First-principles data

According to DFT (r2SCAN), Al8La7O24Y(211) (Pm-3m, cubic) has a γ_surf of 2.1 J/m2.